First-principles data

* densified vitreous SiO2, one HF molecule, bottleneck of one cell, ring = 10 Si + 10 O, d(bottleneck center–nearest atom) = 1.78 Å in the unperturbed host, guest–host d_min = 1.57 Å for H···O: r²SCAN+rVV10 (remark: the glass is a bond-switching model) length of the activated jump 3.9 Å, greatest start-to-end displacement of an atom of the glass matrix in the activated hop 0.3 Å, saddle-point energy of that single hop relative to its higher-energy endpoint (lower-precision settings) 0.38 eV, energy barrier for that single jump from its lower-energy side at coarser settings 0.76 eV